Relaxed structures from a DFT study of these cases:
- MoO2Cl2 adsorbed on a full inhibitor layer of iodoethane (bound by EtI → C2H5* + I*; 1.7 per nm²) on bare TiN(100)
- the reaction MoO2Cl2 → MoO2Cl* + Cl* at a full inhibitor layer of iodoethane (bound by EtI → C2H5* + I*; 1.7 per nm²) on bare TiN(100)
- MoO2Cl2 adsorbed on a full inhibitor layer of iodoethane (bound by EtI → C2H5* + I*; 1.7 per nm²), less one molecule per cell, on bare TiN(100)
- the reaction MoO2Cl2 → MoO2Cl* + Cl* at a full inhibitor layer of iodoethane (bound by EtI → C2H5* + I*; 1.7 per nm²), less one molecule per cell, on bare TiN(100)

They can include metastable forms and reference structures, such as a clean host or a free molecule. Learned potentials proposed many of the starting structures, and made any amorphous part.

A slab (C6Cl2H15I3MoN80O2Ti80), relaxed in r2SCAN+rVV10 with the first 80 atoms held:
189
Lattice="13.3585 0 0 0 13.3585 0 0 0 25" pbc="T T F"
N 0 0 6
N 6.679 0 6
Ti 4.676 0.668 6
Ti 11.355 0.668 6
N 2.672 1.336 6
N 9.351 1.336 6
Ti 0.668 2.004 6
Ti 7.347 2.004 6
N 5.343 2.672 6
N 12.023 2.672 6
Ti 3.34 3.34 6
Ti 10.019 3.34 6
N 1.336 4.008 6
N 8.015 4.008 6
Ti 6.011 4.676 6
Ti 12.691 4.676 6
N 4.008 5.343 6
N 10.687 5.343 6
Ti 2.004 6.011 6
Ti 8.683 6.011 6
N 0 6.679 6
N 6.679 6.679 6
Ti 4.676 7.347 6
Ti 11.355 7.347 6
N 2.672 8.015 6
N 9.351 8.015 6
Ti 0.668 8.683 6
Ti 7.347 8.683 6
N 5.343 9.351 6
N 12.023 9.351 6
Ti 3.34 10.019 6
Ti 10.019 10.019 6
N 1.336 10.687 6
N 8.015 10.687 6
Ti 6.011 11.355 6
Ti 12.691 11.355 6
N 4.008 12.023 6
N 10.687 12.023 6
Ti 2.004 12.691 6
Ti 8.683 12.691 6
Ti 0 0 8.112
Ti 6.679 0 8.112
N 4.676 0.668 8.112
N 11.355 0.668 8.112
Ti 2.672 1.336 8.112
Ti 9.351 1.336 8.112
N 0.668 2.004 8.112
N 7.347 2.004 8.112
Ti 5.343 2.672 8.112
Ti 12.023 2.672 8.112
N 3.34 3.34 8.112
N 10.019 3.34 8.112
Ti 1.336 4.008 8.112
Ti 8.015 4.008 8.112
N 6.011 4.676 8.112
N 12.691 4.676 8.112
Ti 4.008 5.343 8.112
Ti 10.687 5.343 8.112
N 2.004 6.011 8.112
N 8.683 6.011 8.112
Ti 0 6.679 8.112
Ti 6.679 6.679 8.112
N 4.676 7.347 8.112
N 11.355 7.347 8.112
Ti 2.672 8.015 8.112
Ti 9.351 8.015 8.112
N 0.668 8.683 8.112
N 7.347 8.683 8.112
Ti 5.343 9.351 8.112
Ti 12.023 9.351 8.112
N 3.34 10.019 8.112
N 10.019 10.019 8.112
Ti 1.336 10.687 8.112
Ti 8.015 10.687 8.112
N 6.011 11.355 8.112
N 12.691 11.355 8.112
Ti 4.008 12.023 8.112
Ti 10.687 12.023 8.112
N 2.004 12.691 8.112
N 8.683 12.691 8.112
N 0.009 0.005 10.246
N 6.687 0.007 10.242
Ti 11.349 0.648 10.227
Ti 4.671 0.668 10.211
N 2.67 1.34 10.243
N 9.351 1.347 10.25
Ti 0.677 2.039 10.221
Ti 7.34 2.036 10.232
N 12.019 2.669 10.246
Ti 3.341 3.369 10.236
Ti 10.024 3.378 10.227
N 1.335 4.011 10.239
Ti 12.698 4.676 10.233
N 10.693 5.343 10.24
Ti 2.006 5.997 10.229
Ti 8.682 5.976 10.228
N 0.002 6.68 10.244
Ti 4.642 7.33 10.236
Ti 11.341 7.308 10.223
N 2.67 8.009 10.24
N 9.351 8.013 10.239
Ti 0.705 8.672 10.225
Ti 7.343 8.665 10.211
N 5.342 9.343 10.242
N 12.03 9.339 10.244
Ti 3.338 10.005 10.223
Ti 10.033 10.048 10.214
N 1.331 10.683 10.243
N 8.009 10.687 10.236
Ti 5.983 11.366 10.218
Ti 12.672 11.361 10.22
Ti 2.025 12.668 10.232
Ti 8.705 12.687 10.218
N 5.34 2.677 10.267
N 8.012 4.006 10.277
Ti 6.016 4.685 10.272
N 4.011 5.344 10.277
N 6.674 6.678 10.276
N 4.005 12.018 10.259
N 10.69 12.026 10.253
Ti 2.665 1.317 12.234
Ti 9.354 1.309 12.246
Ti 13.352 6.682 12.25
Ti 9.352 8.024 12.226
Ti 5.348 9.37 12.239
Ti 12.013 9.37 12.232
Ti 8.033 10.699 12.226
Ti 6.67 13.34 12.236
Ti 13.348 13.343 12.239
N 4.672 0.656 12.27
N 11.365 0.679 12.339
N 0.669 1.984 12.323
N 7.359 1.982 12.331
Ti 12.029 2.67 12.251
N 3.317 3.327 12.317
N 6.015 4.683 12.34
N 12.693 4.674 12.333
N 8.698 6.025 12.322
N 4.661 7.371 12.335
N 11.353 7.367 12.323
N 0.65 8.68 12.322
N 7.361 8.721 12.278
N 3.339 10.018 12.312
N 10.015 10.004 12.328
Ti 1.341 10.683 12.257
N 6.035 11.347 12.316
N 12.707 11.345 12.324
N 8.673 12.694 12.334
Ti 5.35 2.649 12.399
N 10.031 3.337 12.377
N 1.991 6.01 12.371
Ti 6.686 6.704 12.4
Ti 4.012 12.028 12.432
Ti 10.692 12.023 12.419
N 1.994 12.69 12.358
Ti 8.08 3.985 12.481
Ti 3.943 5.368 12.459
Ti 10.692 5.367 12.543
Ti 1.332 3.974 12.555
Ti 2.665 8.036 12.557
O 7.706 4.106 14.336
O 4.309 5.241 14.329
H 12.436 3.082 14.633
C 10.867 5.592 14.648
H 12.957 6.285 14.629
C 2.505 8.303 14.648
H 1.677 10.337 14.629
C 1.175 3.742 14.655
Mo 5.997 4.663 14.743
Cl 5.223 2.347 14.782
H 2.138 3.366 15.023
H 10.958 4.569 15.032
H 1.097 4.771 15.03
H 9.9 5.959 15.013
H 11.764 7.534 15.039
H 3.53 8.549 14.96
H 0.491 9.061 15
H 0.243 1.815 15.053
H 2.279 7.323 15.09
C 1.532 9.363 15.139
I 4.265 12.066 15.146
C 0.029 2.881 15.163
C 11.999 6.473 15.155
I 6.871 7.285 15.163
I 10.75 11.966 15.16
H 13.147 3.052 16.218
H 12.239 6.312 16.212
H 1.665 9.613 16.197
Cl 5.94 4.51 17.04

A slab (C6Cl2H15I3MoN80O2Ti80), relaxed in r2SCAN+rVV10 with the first 80 atoms held:
189
Lattice="13.3585 0 0 0 13.3585 0 0 0 25" pbc="T T F"
N 0 0 6
N 6.679 0 6
Ti 4.676 0.668 6
Ti 11.355 0.668 6
N 2.672 1.336 6
N 9.351 1.336 6
Ti 0.668 2.004 6
Ti 7.347 2.004 6
N 5.343 2.672 6
N 12.023 2.672 6
Ti 3.34 3.34 6
Ti 10.019 3.34 6
N 1.336 4.008 6
N 8.015 4.008 6
Ti 6.011 4.676 6
Ti 12.691 4.676 6
N 4.008 5.343 6
N 10.687 5.343 6
Ti 2.004 6.011 6
Ti 8.683 6.011 6
N 0 6.679 6
N 6.679 6.679 6
Ti 4.676 7.347 6
Ti 11.355 7.347 6
N 2.672 8.015 6
N 9.351 8.015 6
Ti 0.668 8.683 6
Ti 7.347 8.683 6
N 5.343 9.351 6
N 12.023 9.351 6
Ti 3.34 10.019 6
Ti 10.019 10.019 6
N 1.336 10.687 6
N 8.015 10.687 6
Ti 6.011 11.355 6
Ti 12.691 11.355 6
N 4.008 12.023 6
N 10.687 12.023 6
Ti 2.004 12.691 6
Ti 8.683 12.691 6
Ti 0 0 8.112
Ti 6.679 0 8.112
N 4.676 0.668 8.112
N 11.355 0.668 8.112
Ti 2.672 1.336 8.112
Ti 9.351 1.336 8.112
N 0.668 2.004 8.112
N 7.347 2.004 8.112
Ti 5.343 2.672 8.112
Ti 12.023 2.672 8.112
N 3.34 3.34 8.112
N 10.019 3.34 8.112
Ti 1.336 4.008 8.112
Ti 8.015 4.008 8.112
N 6.011 4.676 8.112
N 12.691 4.676 8.112
Ti 4.008 5.343 8.112
Ti 10.687 5.343 8.112
N 2.004 6.011 8.112
N 8.683 6.011 8.112
Ti 0 6.679 8.112
Ti 6.679 6.679 8.112
N 4.676 7.347 8.112
N 11.355 7.347 8.112
Ti 2.672 8.015 8.112
Ti 9.351 8.015 8.112
N 0.668 8.683 8.112
N 7.347 8.683 8.112
Ti 5.343 9.351 8.112
Ti 12.023 9.351 8.112
N 3.34 10.019 8.112
N 10.019 10.019 8.112
Ti 1.336 10.687 8.112
Ti 8.015 10.687 8.112
N 6.011 11.355 8.112
N 12.691 11.355 8.112
Ti 4.008 12.023 8.112
Ti 10.687 12.023 8.112
N 2.004 12.691 8.112
N 8.683 12.691 8.112
N 0.008 0.005 10.245
N 6.683 0.008 10.243
Ti 11.347 0.642 10.223
Ti 4.663 0.67 10.218
N 2.669 1.341 10.247
N 9.35 1.346 10.247
Ti 0.682 2.037 10.218
Ti 7.337 2.034 10.231
N 12.018 2.669 10.24
Ti 3.339 3.366 10.242
Ti 10.016 3.381 10.218
N 1.336 4.01 10.239
Ti 12.701 4.681 10.227
N 10.694 5.343 10.24
Ti 2.006 5.999 10.232
Ti 8.682 5.979 10.227
N 0.003 6.681 10.245
Ti 4.643 7.331 10.237
Ti 11.342 7.31 10.225
N 2.67 8.01 10.241
N 9.352 8.014 10.24
Ti 0.704 8.67 10.227
Ti 7.342 8.665 10.211
N 5.342 9.344 10.243
N 12.03 9.338 10.244
Ti 3.337 10.006 10.224
Ti 10.033 10.048 10.214
N 1.331 10.684 10.244
N 8.009 10.687 10.236
Ti 5.982 11.367 10.218
Ti 12.673 11.359 10.22
Ti 2.025 12.673 10.236
Ti 8.704 12.687 10.217
N 5.338 2.677 10.268
N 8.011 4.007 10.275
Ti 6.018 4.685 10.273
N 4.011 5.343 10.279
N 6.674 6.678 10.277
N 4.004 12.02 10.262
N 10.689 12.024 10.252
Ti 9.352 1.309 12.241
Ti 12.02 2.67 12.223
Ti 9.353 8.024 12.228
Ti 5.349 9.372 12.24
Ti 12.013 9.369 12.233
Ti 8.033 10.699 12.226
Ti 6.669 13.34 12.237
Ti 13.345 13.343 12.239
N 4.67 0.659 12.279
N 11.361 0.68 12.337
Ti 2.653 1.322 12.258
N 0.649 1.989 12.314
N 7.362 1.983 12.327
N 3.319 3.33 12.319
N 6.021 4.683 12.341
N 12.699 4.666 12.322
N 8.705 6.026 12.326
Ti 13.353 6.682 12.255
N 4.663 7.372 12.337
N 11.352 7.365 12.33
N 0.649 8.68 12.324
N 7.361 8.724 12.276
N 3.339 10.019 12.312
N 10.014 10.005 12.328
Ti 1.339 10.684 12.259
N 6.035 11.348 12.311
N 12.705 11.345 12.324
N 8.672 12.695 12.334
Ti 5.352 2.647 12.4
N 10.031 3.335 12.366
N 1.99 6.009 12.376
Ti 6.687 6.704 12.403
Ti 4.01 12.03 12.435
Ti 10.69 12.022 12.417
N 1.99 12.691 12.364
Ti 8.084 3.986 12.477
Ti 3.947 5.367 12.457
Ti 10.697 5.364 12.533
Ti 1.319 3.977 12.557
Ti 2.667 8.037 12.556
O 7.734 4.124 14.332
O 4.333 5.246 14.33
H 2.609 1.826 14.599
C 11.013 5.48 14.636
H 13.091 6.204 14.586
C 2.51 8.311 14.648
H 1.692 10.349 14.622
C 1.367 3.643 14.651
Mo 6.026 4.685 14.742
Cl 5.304 2.354 14.787
H 0.897 1.54 14.988
H 2.121 4.366 14.991
H 11.187 4.444 14.96
H 11.878 7.444 14.993
H 3.536 8.553 14.959
H 0.5 9.08 14.998
C 1.725 2.24 15.12
H 0.407 3.952 15.083
H 10.054 5.776 15.083
C 12.133 6.389 15.117
H 2.277 7.334 15.093
C 1.542 9.377 15.135
I 4.31 12.037 15.147
I 6.897 7.302 15.161
I 10.752 11.961 15.159
H 2.02 2.2 16.174
H 12.393 6.244 16.171
H 1.676 9.632 16.191
Cl 5.96 4.536 17.041

A slab (C6Cl2H15I3MoN80O2Ti80), relaxed in r2SCAN+rVV10 with the first 80 atoms held:
189
Lattice="13.3585 0 0 0 13.3585 0 0 0 25" pbc="T T F"
N 0 0 6
N 6.679 0 6
Ti 4.676 0.668 6
Ti 11.355 0.668 6
N 2.672 1.336 6
N 9.351 1.336 6
Ti 0.668 2.004 6
Ti 7.347 2.004 6
N 5.343 2.672 6
N 12.023 2.672 6
Ti 3.34 3.34 6
Ti 10.019 3.34 6
N 1.336 4.008 6
N 8.015 4.008 6
Ti 6.011 4.676 6
Ti 12.691 4.676 6
N 4.008 5.343 6
N 10.687 5.343 6
Ti 2.004 6.011 6
Ti 8.683 6.011 6
N 0 6.679 6
N 6.679 6.679 6
Ti 4.676 7.347 6
Ti 11.355 7.347 6
N 2.672 8.015 6
N 9.351 8.015 6
Ti 0.668 8.683 6
Ti 7.347 8.683 6
N 5.343 9.351 6
N 12.023 9.351 6
Ti 3.34 10.019 6
Ti 10.019 10.019 6
N 1.336 10.687 6
N 8.015 10.687 6
Ti 6.011 11.355 6
Ti 12.691 11.355 6
N 4.008 12.023 6
N 10.687 12.023 6
Ti 2.004 12.691 6
Ti 8.683 12.691 6
Ti 0 0 8.112
Ti 6.679 0 8.112
N 4.676 0.668 8.112
N 11.355 0.668 8.112
Ti 2.672 1.336 8.112
Ti 9.351 1.336 8.112
N 0.668 2.004 8.112
N 7.347 2.004 8.112
Ti 5.343 2.672 8.112
Ti 12.023 2.672 8.112
N 3.34 3.34 8.112
N 10.019 3.34 8.112
Ti 1.336 4.008 8.112
Ti 8.015 4.008 8.112
N 6.011 4.676 8.112
N 12.691 4.676 8.112
Ti 4.008 5.343 8.112
Ti 10.687 5.343 8.112
N 2.004 6.011 8.112
N 8.683 6.011 8.112
Ti 0 6.679 8.112
Ti 6.679 6.679 8.112
N 4.676 7.347 8.112
N 11.355 7.347 8.112
Ti 2.672 8.015 8.112
Ti 9.351 8.015 8.112
N 0.668 8.683 8.112
N 7.347 8.683 8.112
Ti 5.343 9.351 8.112
Ti 12.023 9.351 8.112
N 3.34 10.019 8.112
N 10.019 10.019 8.112
Ti 1.336 10.687 8.112
Ti 8.015 10.687 8.112
N 6.011 11.355 8.112
N 12.691 11.355 8.112
Ti 4.008 12.023 8.112
Ti 10.687 12.023 8.112
N 2.004 12.691 8.112
N 8.683 12.691 8.112
N 0.011 0.006 10.24
Ti 4.692 0.668 10.238
Ti 11.355 0.667 10.217
N 9.35 1.345 10.247
Ti 0.65 2.049 10.218
Ti 3.326 3.339 10.227
Ti 10.036 3.379 10.233
N 1.334 4.012 10.235
Ti 6.038 4.678 10.224
Ti 12.692 4.66 10.235
N 4.011 5.343 10.246
N 10.693 5.347 10.249
Ti 1.99 6.004 10.222
Ti 8.681 5.987 10.23
N 13.356 6.677 10.243
Ti 11.342 7.307 10.225
Ti 4.653 7.355 10.221
N 2.67 8.008 10.23
N 9.351 8.009 10.248
Ti 0.706 8.675 10.221
Ti 7.347 8.656 10.231
N 12.03 9.338 10.241
Ti 3.339 10.003 10.221
Ti 10.027 10.035 10.216
N 1.335 10.691 10.241
N 8.007 10.68 10.245
Ti 5.984 11.382 10.24
Ti 12.672 11.358 10.212
Ti 2.038 12.687 10.226
Ti 8.692 12.683 10.227
N 6.686 0.002 10.275
N 2.665 1.337 10.251
Ti 7.334 2.017 10.309
N 5.339 2.674 10.256
N 12.019 2.673 10.269
N 8.025 4.007 10.257
N 6.676 6.68 10.27
N 5.348 9.355 10.251
N 4.007 12.022 10.272
N 10.689 12.023 10.251
Ti 9.449 1.285 12.225
Ti 3.998 5.363 12.235
Ti 0.012 6.692 12.25
Ti 12.02 9.368 12.228
Ti 1.346 10.694 12.243
Ti 8.033 10.683 12.24
Ti 13.337 13.346 12.23
N 11.373 0.644 12.297
N 4.647 0.654 12.324
Ti 2.647 1.329 12.264
N 0.661 2.006 12.315
N 3.306 3.359 12.28
N 10.035 3.352 12.296
N 5.998 4.704 12.272
N 2.002 6.003 12.324
N 8.681 6.015 12.332
N 4.644 7.359 12.301
N 11.378 7.366 12.305
Ti 9.356 8.015 12.262
N 0.663 8.695 12.326
N 7.355 8.695 12.338
Ti 5.347 9.345 12.256
N 3.333 9.992 12.307
N 10.02 9.997 12.321
N 12.714 11.344 12.316
N 1.98 12.702 12.315
N 8.705 12.679 12.303
N 7.423 1.979 12.361
N 12.698 4.683 12.365
Ti 6.672 6.694 12.445
N 6.018 11.341 12.351
Ti 3.988 12.017 12.444
Ti 10.702 11.986 12.432
Ti 6.663 13.338 12.403
Ti 5.301 2.683 12.48
Ti 12.041 2.68 12.491
Ti 8.025 4.023 12.523
Ti 2.667 8.025 12.54
Ti 1.354 4.005 12.561
Ti 10.702 5.366 12.56
Mo 6.872 2.294 14.337
O 7.998 3.767 14.407
H 2.907 1.937 14.515
O 5.173 2.856 14.46
H 9.281 7.566 14.537
C 1.669 3.746 14.638
C 10.607 5.814 14.624
H 0.603 6.535 14.572
C 2.376 7.83 14.625
Cl 11.81 2.484 14.762
Cl 7.033 0.005 14.915
H 1.181 1.648 14.939
H 2.466 4.445 14.93
H 3.131 7.098 14.944
H 11 7.948 14.871
H 9.877 5.073 14.974
C 10.206 7.216 15.044
H 0.268 8.241 14.985
C 2.025 2.329 15.06
H 0.745 4.07 15.132
H 11.576 5.536 15.058
I 6.326 6.798 15.143
C 0.99 7.429 15.104
H 2.676 8.791 15.064
I 3.629 11.819 15.148
I 10.776 11.86 15.147
H 2.346 2.257 16.105
H 9.93 7.29 16.101
H 0.964 7.129 16.157

A slab (C6Cl2H15I3MoN80O2Ti80), relaxed in r2SCAN+rVV10 with the first 80 atoms held:
189
Lattice="13.3585 0 0 0 13.3585 0 0 0 25" pbc="T T F"
N 0 0 6
N 6.679 0 6
Ti 4.676 0.668 6
Ti 11.355 0.668 6
N 2.672 1.336 6
N 9.351 1.336 6
Ti 0.668 2.004 6
Ti 7.347 2.004 6
N 5.343 2.672 6
N 12.023 2.672 6
Ti 3.34 3.34 6
Ti 10.019 3.34 6
N 1.336 4.008 6
N 8.015 4.008 6
Ti 6.011 4.676 6
Ti 12.691 4.676 6
N 4.008 5.343 6
N 10.687 5.343 6
Ti 2.004 6.011 6
Ti 8.683 6.011 6
N 0 6.679 6
N 6.679 6.679 6
Ti 4.676 7.347 6
Ti 11.355 7.347 6
N 2.672 8.015 6
N 9.351 8.015 6
Ti 0.668 8.683 6
Ti 7.347 8.683 6
N 5.343 9.351 6
N 12.023 9.351 6
Ti 3.34 10.019 6
Ti 10.019 10.019 6
N 1.336 10.687 6
N 8.015 10.687 6
Ti 6.011 11.355 6
Ti 12.691 11.355 6
N 4.008 12.023 6
N 10.687 12.023 6
Ti 2.004 12.691 6
Ti 8.683 12.691 6
Ti 0 0 8.112
Ti 6.679 0 8.112
N 4.676 0.668 8.112
N 11.355 0.668 8.112
Ti 2.672 1.336 8.112
Ti 9.351 1.336 8.112
N 0.668 2.004 8.112
N 7.347 2.004 8.112
Ti 5.343 2.672 8.112
Ti 12.023 2.672 8.112
N 3.34 3.34 8.112
N 10.019 3.34 8.112
Ti 1.336 4.008 8.112
Ti 8.015 4.008 8.112
N 6.011 4.676 8.112
N 12.691 4.676 8.112
Ti 4.008 5.343 8.112
Ti 10.687 5.343 8.112
N 2.004 6.011 8.112
N 8.683 6.011 8.112
Ti 0 6.679 8.112
Ti 6.679 6.679 8.112
N 4.676 7.347 8.112
N 11.355 7.347 8.112
Ti 2.672 8.015 8.112
Ti 9.351 8.015 8.112
N 0.668 8.683 8.112
N 7.347 8.683 8.112
Ti 5.343 9.351 8.112
Ti 12.023 9.351 8.112
N 3.34 10.019 8.112
N 10.019 10.019 8.112
Ti 1.336 10.687 8.112
Ti 8.015 10.687 8.112
N 6.011 11.355 8.112
N 12.691 11.355 8.112
Ti 4.008 12.023 8.112
Ti 10.687 12.023 8.112
N 2.004 12.691 8.112
N 8.683 12.691 8.112
N 0.011 0.005 10.24
Ti 4.692 0.667 10.238
Ti 11.357 0.667 10.216
N 9.351 1.345 10.247
Ti 0.65 2.048 10.219
Ti 3.325 3.339 10.229
Ti 10.036 3.378 10.232
N 1.334 4.012 10.235
Ti 6.038 4.678 10.223
Ti 12.692 4.659 10.234
N 4.01 5.343 10.246
Ti 1.99 6.005 10.223
Ti 8.681 5.987 10.232
N 13.356 6.676 10.244
Ti 11.343 7.308 10.227
Ti 4.654 7.355 10.222
N 2.67 8.009 10.231
N 9.351 8.009 10.249
Ti 0.705 8.675 10.222
Ti 7.347 8.655 10.232
N 12.03 9.338 10.241
Ti 3.338 10.004 10.222
Ti 10.026 10.035 10.217
N 1.334 10.691 10.241
N 8.006 10.68 10.246
Ti 5.986 11.382 10.241
Ti 12.672 11.359 10.213
Ti 2.037 12.688 10.227
Ti 8.692 12.683 10.228
N 6.686 0.003 10.275
N 2.665 1.337 10.251
Ti 7.334 2.016 10.309
N 5.339 2.674 10.257
N 12.019 2.672 10.268
N 8.024 4.006 10.258
N 10.693 5.347 10.251
N 6.677 6.68 10.27
N 5.348 9.355 10.251
N 4.008 12.022 10.272
N 10.689 12.023 10.251
Ti 9.45 1.288 12.225
Ti 3.999 5.361 12.234
Ti 12.021 9.368 12.228
Ti 1.346 10.695 12.243
Ti 8.031 10.683 12.24
Ti 13.338 13.345 12.23
N 11.373 0.645 12.297
N 4.647 0.654 12.325
Ti 2.648 1.329 12.265
N 0.661 2.006 12.314
N 3.308 3.359 12.279
N 10.036 3.351 12.296
N 5.998 4.703 12.272
N 2.003 6.002 12.321
N 8.679 6.015 12.331
Ti 0.012 6.693 12.251
N 4.644 7.36 12.3
N 11.379 7.367 12.305
Ti 9.356 8.016 12.263
N 0.662 8.696 12.324
N 7.355 8.694 12.339
Ti 5.348 9.345 12.256
N 3.333 9.992 12.306
N 10.02 9.998 12.321
N 12.714 11.344 12.318
N 1.98 12.702 12.314
N 8.704 12.679 12.303
N 7.422 1.98 12.359
N 12.699 4.683 12.364
Ti 6.671 6.693 12.447
N 6.017 11.341 12.352
Ti 3.989 12.017 12.443
Ti 10.702 11.987 12.432
Ti 6.664 13.34 12.408
Ti 5.301 2.683 12.477
Ti 12.04 2.677 12.494
Ti 8.025 4.022 12.523
Ti 2.669 8.025 12.54
Ti 1.353 4.006 12.558
Ti 10.704 5.363 12.556
Mo 6.871 2.29 14.338
O 7.996 3.767 14.405
H 2.911 1.931 14.496
O 5.175 2.858 14.459
H 9.271 7.567 14.526
C 1.674 3.74 14.634
C 10.599 5.817 14.621
H 0.599 6.517 14.557
C 2.364 7.821 14.624
Cl 11.815 2.485 14.765
H 1.189 1.641 14.938
H 2.47 4.439 14.926
H 3.12 7.091 14.945
H 10.988 7.951 14.869
Cl 7.025 13.357 14.913
H 9.87 5.074 14.971
C 10.194 7.218 15.037
H 0.252 8.223 14.967
C 2.034 2.322 15.051
H 0.751 4.059 15.133
H 11.568 5.542 15.056
I 6.319 6.787 15.144
C 0.977 7.414 15.092
H 2.658 8.782 15.068
I 3.612 11.811 15.146
I 10.765 11.873 15.148
H 2.368 2.248 16.092
H 0.943 7.115 16.145
H 9.911 7.293 16.093

A slab (C4Cl2H10I2MoN80O2Ti80), relaxed in r2SCAN+rVV10 with the first 80 atoms held:
181
Lattice="13.3585 0 0 0 13.3585 0 0 0 22.5" pbc="T T F"
N 0 0 6
N 6.679 0 6
Ti 4.676 0.668 6
Ti 11.355 0.668 6
N 2.672 1.336 6
N 9.351 1.336 6
Ti 0.668 2.004 6
Ti 7.347 2.004 6
N 5.343 2.672 6
N 12.023 2.672 6
Ti 3.34 3.34 6
Ti 10.019 3.34 6
N 1.336 4.008 6
N 8.015 4.008 6
Ti 6.011 4.676 6
Ti 12.691 4.676 6
N 4.008 5.343 6
N 10.687 5.343 6
Ti 2.004 6.011 6
Ti 8.683 6.011 6
N 0 6.679 6
N 6.679 6.679 6
Ti 4.676 7.347 6
Ti 11.355 7.347 6
N 2.672 8.015 6
N 9.351 8.015 6
Ti 0.668 8.683 6
Ti 7.347 8.683 6
N 5.343 9.351 6
N 12.023 9.351 6
Ti 3.34 10.019 6
Ti 10.019 10.019 6
N 1.336 10.687 6
N 8.015 10.687 6
Ti 6.011 11.355 6
Ti 12.691 11.355 6
N 4.008 12.023 6
N 10.687 12.023 6
Ti 2.004 12.691 6
Ti 8.683 12.691 6
Ti 0 0 8.112
Ti 6.679 0 8.112
N 4.676 0.668 8.112
N 11.355 0.668 8.112
Ti 2.672 1.336 8.112
Ti 9.351 1.336 8.112
N 0.668 2.004 8.112
N 7.347 2.004 8.112
Ti 5.343 2.672 8.112
Ti 12.023 2.672 8.112
N 3.34 3.34 8.112
N 10.019 3.34 8.112
Ti 1.336 4.008 8.112
Ti 8.015 4.008 8.112
N 6.011 4.676 8.112
N 12.691 4.676 8.112
Ti 4.008 5.343 8.112
Ti 10.687 5.343 8.112
N 2.004 6.011 8.112
N 8.683 6.011 8.112
Ti 0 6.679 8.112
Ti 6.679 6.679 8.112
N 4.676 7.347 8.112
N 11.355 7.347 8.112
Ti 2.672 8.015 8.112
Ti 9.351 8.015 8.112
N 0.668 8.683 8.112
N 7.347 8.683 8.112
Ti 5.343 9.351 8.112
Ti 12.023 9.351 8.112
N 3.34 10.019 8.112
N 10.019 10.019 8.112
Ti 1.336 10.687 8.112
Ti 8.015 10.687 8.112
N 6.011 11.355 8.112
N 12.691 11.355 8.112
Ti 4.008 12.023 8.112
Ti 10.687 12.023 8.112
N 2.004 12.691 8.112
N 8.683 12.691 8.112
Ti 11.374 0.626 10.214
Ti 4.695 0.655 10.219
N 2.674 1.331 10.242
Ti 0.668 2.028 10.227
Ti 7.339 1.981 10.218
N 5.339 2.677 10.243
Ti 3.317 3.36 10.217
Ti 10.034 3.381 10.227
N 1.332 4.005 10.245
N 8.013 4.001 10.243
Ti 6.017 4.701 10.232
Ti 12.695 4.676 10.23
N 4.007 5.342 10.243
N 10.69 5.342 10.232
Ti 1.993 5.976 10.226
Ti 8.688 6.004 10.221
N 0.001 6.686 10.246
Ti 4.69 7.326 10.221
Ti 11.338 7.309 10.228
N 2.665 8.009 10.245
N 9.353 8.023 10.246
Ti 0.641 8.72 10.229
Ti 7.341 8.654 10.223
N 5.343 9.352 10.243
Ti 3.335 10.026 10.217
Ti 10.06 10.042 10.219
N 8.021 10.677 10.245
Ti 6.022 11.38 10.219
N 4 12.024 10.244
Ti 1.961 12.675 10.217
Ti 8.678 12.693 10.223
N 0.004 0.013 10.252
N 6.684 -0.001 10.259
N 9.362 1.344 10.251
N 12.017 2.666 10.251
N 6.684 6.676 10.263
N 12.019 9.344 10.272
N 1.335 10.685 10.27
N 10.681 12.025 10.25
Ti 12.692 11.361 10.357
Ti 2.679 1.343 12.223
Ti 9.332 1.333 12.238
Ti 5.358 2.655 12.234
Ti 12.021 2.688 12.239
Ti 8.009 4.015 12.24
Ti 13.356 6.663 12.236
Ti 2.677 8.016 12.224
Ti 9.329 8.006 12.24
Ti 5.355 9.332 12.237
Ti 7.998 10.696 12.235
Ti 4.034 12.022 12.239
N 4.66 0.673 12.325
N 11.337 0.703 12.305
N 0.676 2.026 12.349
N 7.354 2.019 12.332
N 3.354 3.322 12.313
N 6.008 4.658 12.344
Ti 4.013 5.338 12.268
N 1.998 6.021 12.335
N 8.686 6.006 12.313
N 4.657 7.348 12.335
N 11.348 7.322 12.314
N 0.678 8.663 12.34
N 7.35 8.696 12.328
N 3.367 10.006 12.327
N 9.994 10.006 12.321
N 6.007 11.338 12.334
N 12.697 11.346 12.331
N 2.027 12.706 12.317
N 8.675 12.694 12.315
Ti 6.669 0.008 12.43
N 10.018 3.339 12.363
N 12.693 4.674 12.369
Ti 6.666 6.68 12.431
Ti 12.011 9.319 12.441
Ti 1.372 10.673 12.439
Ti 0.022 0.031 12.54
Ti 1.362 4.012 12.548
Ti 10.65 12.023 12.53
Ti 10.664 5.35 12.571
Mo 12.583 11.552 14.338
O 10.777 12.023 14.413
O 13.302 13.287 14.414
H 3.956 4.561 14.525
C 1.811 4.086 14.637
C 10.509 5.509 14.676
H 2.903 5.962 14.869
H 10.066 6.495 14.871
Cl 11.913 9.194 14.871
Cl 1.521 10.677 14.871
H 1.91 3.041 14.961
H 9.749 4.784 14.999
C 3.036 4.89 15.046
H 0.924 4.482 15.141
I 6.619 0.054 15.161
H 12.569 6.036 15.16
I 6.69 6.771 15.166
H 12.194 4.328 15.379
C 11.787 5.337 15.481
H 3.301 4.788 16.104
H 11.63 5.518 16.55
